formula; space group; system; theory; result
Na3AgAu2C6; C2/m; -; r2SCAN+rVV10; conduction-band effective mass 0.28 mₑ
TaIrSi; Pnma, no. 62; point defect Ir_Si^{0}, 24-atom supercell; GGA-PBEsol; density of states within about 0.4 eV of the Fermi energy 0.398 states/eV per atom
ZrTaC2; R-3m, no. 166; point defect Hf_Zr, 1/8 substitution; BEEF-vdW; density of states within about 0.4 eV of the Fermi energy 0.266 states/eV per atom
NiAu3; C2/m; Mn substituting for Ni, 1 in 8; optB88-vdW; "density of states within about 0.4 eV of the Fermi energy 0.681 states/eV per atom; spin polarisation in the vicinity of the Fermi level -5.37 %; M_tot per cell 4.349 μ_B; largest local spin magnetic moment μ_spin 4.014 μ_B"
Ni5Ag3; Cmmm; -; PET-OMat-S (machine-learned potential); formation enthalpy 0.27 eV per atom
In2Pd4SnSbBi2; Cm, no. 8; -; SOGGA; formation enthalpy -0.37 eV per atom
(100) Sr2CaZn9 surface; C2/m, no. 12; d_slab = 13.5 Å; r2SCAN+SOC; work function 2.85 eV
AlB2-type TaB2; P6/mmm; -; GGA-PBEsol; density of states within about 0.4 eV of the Fermi energy 0.310 states/eV per atom